DFT results

| crystal | case | method | remark | result |
|---|---|---|---|---|
| In vacancy near the interface of pseudomorphic In0.5Ga0.5As on InP(001) | 2.2 Å from the interface 1 plane, in In0.5Ga0.5As, coordinated to 4 As | HISS | one site in one model; a metastable level in HSE06; the defect moves or rebonds away from this site; not converged with the cell's size; a broken-symmetry spin state; the same calculation in HSE06 missed its lab check | trap energy ET − EV for the 0/-1 transition, with respect to the In0.5Ga0.5As valence band 0.60 eV |
| V_As–F pair near the Al2O3/In0.5Ga0.5As(001) heterointerface, cation-terminated substrate | 2.0 Å from interface 1 into the In0.5Ga0.5As, whose upper (001) face is cation-terminated and abuts Al2O3 | HSE | one site in one model; a metastable level; its depth differs with its charge; this method missed its lab check | trap energy ET − EV for the +2/+1 transition, with respect to the In0.5Ga0.5As valence band 0.39 eV |